First-principles data

| Formula | Space group | Case | Method | Remark | Result |
|---|---|---|---|---|---|
| Ba2Y2AsP | Imma, no. 74 | in the Ba2Sc2AsP lattice | DFT (r2SCAN) | without LO-TO splitting | highest zone-center phonon 259 cm-1 |
| Pt4SiGe3 | Pmm2, no. 25 | - | hybrid DFT (HSE06) | - | density of states within about 0.2 eV of the Fermi level 0.523 states/eV per atom |